Task: estimate the r²SCAN result for the (11-20) surface of Pd3Ni4 (R3m) (3.9 Å slab).
Answer: net magnetization 0.67 μ_B/atom

Task: estimate the HSE result for a (001) film of Mg2Zr2Zn (about 10 Å thick (on the ordered crystal's own axes), with Cd for the outermost Mg).
Answer: density of electronic states g(E) within roughly 0.2 eV on either side of the Fermi level 0.488 states/eV per atom